Q: What does scalar-relativistic r2SCAN give for an isolated neutral Mn–Zn atom pair (for the lowest-energy unrestricted determinant found)?
A: The difference between the numbers of majority- and minority-spin electrons at 0.6 Å is 3, the difference between the numbers of majority- and minority-spin electrons at 0.7 Å is 3, the difference between the numbers of majority- and minority-spin electrons at 0.8 Å is 3, the difference between the numbers of majority- and minority-spin electrons at 0.9 Å is 3, the difference between the numbers of majority- and minority-spin electrons at 1 Å is 1 and the difference between the numbers of majority- and minority-spin electrons at 1.6 Å is 5.

Task: estimate the r2SCAN meta-GGA result for an In atom (bonded to 6 O; 2.68 Å from the defect) at interstitial H (charge -1; as a hydroxyl; nearest metals Zn at 2.4 Å, Ga at 2.5 Å, In at 2.6 Å, In at 2.7 Å and Zn at 3.0 Å) in non-crystalline InGaZnO₄ formed by cooling at 3 kelvin per picosecond (remark: not checked against measurements; a learned potential made the glass; it may ionize in a larger cell; metals trap two of the electrons, and in HSE06 such forms are almost never as stable as charge +1; includes a lasting rearrangement of the glass; without the cell's charged background, about 0.2 eV higher per unit of positive charge; with the core hole its sign may differ).
Answer: In 1s BE shift (initial state only) vs. mean In BE of the defect-free film 0.23 eV and ΔEB(In 1s, initial state) with respect to the same site in the defect-free cell 0.44 eV

Q: What does optB88-vdW//PBE0-D3(BJ) give for the gas-phase reaction BH2OC(CH3)(CHC(CH3)(O)) → CH3C(O)CHCCH2 + BH2OH (remark: not checked against measurements)?
A: The enthalpy of reaction at 298 K is 199.7 kJ mol⁻¹.

Q: What does optB88-vdW//rev-vdW-DF2 give for the elementary step NHN* + * → N₂* + H* on Ni(111) (remark: not checked against measurements)?
A: The surface reaction energy ΔE, each adsorbate in its own cell is -1.14 eV.

Task: estimate the r2SCAN+rVV10 result for tetragonal (P42/nmc) Hf0.5Zr0.5O2 with La on 6.25% of the cation sites and compensating vacancies on 1.56% of the O sites (clamped to the polar phase's (111) plane at 0% biaxial strain, in its own lowest orientation, one quasi-random Hf15Zr15La2O63 cell) (remark: the tetragonal cell is distorted, and is tetragonal only on average).
Answer: volume per cation 34.13 Å³ and mean of the two in-plane normal stresses (positive in tension) 1.1 GPa

Q: What does scalar-relativistic CCSD(T) give for an isolated neutral P–Ga atom pair (head-on impact, CM-frame energies, lowest electronic state obtained) (remark: not checked against measurements)?
A: The apsis of the collision at 1000 eV is 0.4843 Å and the apsis of the collision at 3000 eV is 0.3221 Å.

Q: What does r2SCAN meta-GGA give for an H atom (neighbours Ga at 1.64 Å (which has 3 O), Zn at 1.80 Å (4 O); nearest O at 2.60 and 2.60 Å) at an O vacancy holding one H (charge 0; as H on metal; the missing O was bonded to 1 In, 1 Ga and 1 Zn; nearest metals Zn at 1.9 Å, Ga at 1.9 Å, In at 2.2 Å, Ga at 3.3 Å and Ga at 3.8 Å) in a-InGaZnO (In:Ga:Zn = 3:2:1) (remark: a learned potential made the glass; this form is never the stable one in HSE06)?
A: The local s spin magnetization inside the PAW sphere is 0.010 electrons.

Task: estimate the r2SCAN meta-GGA result for [12̄10]-tilt (101̄1) symmetric grain boundary in hexagonal close-packed hafnium (remark: not checked against measurements).
Answer: work of separation 3.73 J m⁻²

Q: What does r2SCAN+rVV10 give for a free-standing (001) slab of monoclinic (P21/c) HfO₂ with 6 cation layers (with 1 adsorbed NH₃ per face in a 26 Å² surface unit cell) (remark: not checked against measurements; sensitive to the arrangement of H)?
A: The percentage change from bulk in the separation of cation layers 1 and 2 (labelled from the surface whose vacuum level is higher) is 0.4 %, the percentage change from bulk in the separation of cation layers 2 and 3 (labelled from the surface whose vacuum level is higher) is 0.2 %, the percentage change from bulk in the separation of cation layers 3 and 4 (labelled from the surface whose vacuum level is higher) is 0.2 %, the percentage change from bulk in the separation of cation layers 4 and 5 (labelled from the surface whose vacuum level is higher) is 0.1 % and the percentage change from bulk in the separation of cation layers 5 and 6 (labelled from the surface whose vacuum level is higher) is -0.5 %.

Task: estimate the rev-vdW-DF2//r2SCAN+rVV10 result for the reaction 1/2 H2(g) → H(surface) on H-covered Cu(100) at a coverage of 11.8 H atoms/nm², starting from the clean surface (1.01 nm² surface cell) (remark: r2SCAN+rVV10 missed its lab check).
Answer: mean energy change of the reaction on going from zero to this coverage -0.12 eV and coverage-averaged reaction energy, 7.9 nm⁻² → this coverage -0.09 eV

Q: What does HSE06 hybrid DFT give for a gallium-site vacancy in gallium nitride (charge 0, spin 3/2, about C3v symmetry, nucleus: Ga with 4 N at 1.94 to 1.95 Å, 4.41 Å from the atom with the most spin, mean of 6 alike) (remark: the isotropic part lacks core polarization)?
A: The gallium-69 hyperfine parameter along the principal axis of weakest coupling is -2.11 MHz, the middle principal value of A(⁶⁹Ga) by magnitude is -2.66 MHz and the ⁶⁹Ga principal hyperfine coupling constant (largest in magnitude) is -2.75 MHz.

Task: estimate the RPBE result for fcc Al Σ3(111)[11̄0] symmetrical tilt grain boundary with Ti solute (one impurity atom per 0.83 nm²) (remark: the same calculation in r2SCAN missed its lab check; may depend on the cell's size).
Answer: min E_seg vs. substitutional solute in bulk Al (E_seg < 0: segregation favored) -0.04 eV

Q: What does DD-PBE0 on HSE06 geometries give for a complex of a gallium-site vacancy and an oxygen-for-arsenic substitution in gallium arsenide (charge 0, spin 1, about Cs symmetry, nucleus: As with 4 Ga at 2.45 to 2.49 Å, 6.77 Å from the atom with the most spin, mean of 2 alike)?
A: The ⁷⁵As nuclear quadrupole coupling constant is 17.4 MHz and the site spin magnetisation (Voronoi-cell integration) is 0.029 electrons.

Task: estimate the LAK result for F on O's site in a stack of orthorhombic Hf0.5Zr0.5O2 between W(001) electrodes with 6.0 more O per nm² (1.9 Å from the electrode's outer plane at interface 2, at a site bonded to 1 Hf + 2 W, 7.5×10¹³ per cm²) (remark: one site in one model; only its sign was checked against measurements).
Answer: electron Schottky barrier shift (positive if the effective work function rises) -0.05 eV

Task: estimate the r2SCAN+rVV10 result for the reaction O-[C4H12NSi]* + Hf(NMe2)4 → O-Hf(NMe2)3* + [C4H12NSi]NMe2 (Hf(NMe2)4 = tetrakis(dimethylamido)hafnium) at a full inhibitor layer of bis(dimethylamino)dimethylsilane (bound by SiMe2(NMe2)2 + H* → SiC4H12N* + C2H7N; 1.4 per nm²) on Cu₂O(100) with 5.6×10¹⁴ cm⁻² bridging OH (copper native oxide model) (1.43 nm² supercell) (remark: not checked against measurements; a higher saddle may lie on the way; an unconfirmed saddle; other bonds change too).
Answer: ETS − E(separated reactants) 0.57 eV and reaction barrier from the adsorbed state 1.60 eV

Task: estimate the r2SCAN-D4/SMD//B3LYP-D4 result for hydrolytic cleavage of the indium–phosphorus bond of the InP model compound In(OH)₂(H₂O)-PH₂ by H2O in an aqueous medium (pure-water hydrolysis, 3 explicit water molecules added) (remark: this method missed its lab check; the change with temperature is unreliable; rough, as its top isn't a saddle; the metal has fewer neighbors than in many solids, so may react far more easily than its film; the metal may hold too few waters; ωB97M-V's barriers on metals are below measured ones).
Answer: log10 of the Eyring rate constant per bond (s⁻¹) in pure water at 80 °C -3.0 and log10 of the Eyring rate constant per bond (s⁻¹) in pure water at 160 °C -1.4